[DFT-HSE06] BN in F-43m, vacancy of B next to a vacancy of N, charge +2, spin 1, about C3v symmetry, nucleus: B with 4 N at 1.56 to 1.57 Å, 2.9 Å from the atom with the most spin, mean of 6 alike (remark: in a test radical the isotropic part was over 25% off the all-electron value): isotropic ¹¹B hyperfine coupling a = -0.96 MHz, axial ¹¹B hyperfine coupling b (A∥ = a + 2b) = 0.36 MHz
[r2SCAN on HSE06 geometries] c-Si, Ga(Si)–B(Si), charge -1, spin 1/2, about C3v symmetry, nucleus: B with 3 Si at 2.05 Å and 1 Ga at 2.32 Å, part of the defect and with the most spin (remark: probably depends on the cell's size; in a test radical the isotropic part was over 25% off the all-electron value): isotropic ¹¹B hyperfine coupling a = 27.9 MHz, axial ¹¹B hyperfine coupling b (A∥ = a + 2b) = 12.0 MHz
[PBEsol on HSE06 geometries] 4H-SiC in P63mc, No. 186, H(i)–B(C), 4H polytype, charge -1, spin 1/2, on the quasi-cubic site of C, about Cs symmetry, nucleus: B with 1 H at 1.31 Å and 4 Si at 1.93 to 1.99 Å, part of the defect, 1.31 Å from the atom with the most spin (remark: this charge is never the stable one; rough, as it's sensitive to the k-mesh): isotropic ¹¹B hyperfine coupling a = 24.7 MHz, axial ¹¹B hyperfine coupling b (A∥ = a + 2b) = 2.38 MHz
[DD-PBE0 on HSE06 geometries] quartz (SiO2) in P3221, No. 154, C(O)–B(Si), charge 0, spin 1/2, about C1 symmetry, nucleus: B with 2 O at 1.35 to 1.36 Å and 1 C at 1.55 Å, part of the defect, 1.55 Å from the atom with the most spin: isotropic ¹¹B hyperfine coupling a = -37.7 MHz, axial ¹¹B hyperfine coupling b (A∥ = a + 2b) = 1.85 MHz, quadrupole coupling eQVzz/h of ¹¹B = 4.25 MHz, net spin on the atom (in its Voronoi cell) = 0.009 electrons